First-principles data

PBEsol+D3 predicts that the orthorhombic Ca3NAs(001) surface (10.0 Å film) has an electron affinity of 0.5 eV. BLYP predicts that the silver perrhenate(001) surface [#88] (14.5 Å film) has an electron affinity of 5.0 eV. revTPSS predicts that a neutral carbon vacancy (next to 1 Nb, 1 Ta and 4 Ti) in TiTaNbC3 [#107] (30-atom cell) has a density of states within about 0.4 eV of the Fermi level of 0.333 states/eV per atom. LDA gives ordered AlP0.5As0.5 [#160] a volume of 21 Å³/atom.